{"formula": "MgCd3O4", "sg": "Cmmm", "case": "Immm order", "xc": "N12", "energy relative to the Cmmm order [meV/atom]": -0.052}